When Hf3TaB8 (space group P6/mmm) is calculated with PET-OMAD-S (machine-learned potential), the elastic Debye temperature θ_D is 648.2 K.

When breithauptite (nickel antimonide) is calculated with AM05, the elastic Debye temperature θ_D is 325.8 K.